First-principles data

perturbation theory (r2SCAN) run on scandium(III) sulfide (Fddd) finished: high-frequency dielectric constant used as input to AMSET = 7.1